Computed values

## α-PbO2 [Pbcn], (010) surface, 11.9 Å film
MACE-MPA-0 (machine-learned potential) results
surface energy γ: 0.82 J m-2

## Ba2Nb5O9 [P4/mmm], substitutional Hf on the Ba site, 1 in every 4 substituted
r2SCAN+SOC results
substitution energy: 5.16 eV